DFT results

| Crystal | Symmetry | Theory | Density of electronic states g(E) within roughly 0.2 eV on either side of the Fermi level [states/eV per atom] |
|---|---|---|---|
| Hg1 Pd5 | Cmmm | LDA | 1.193 |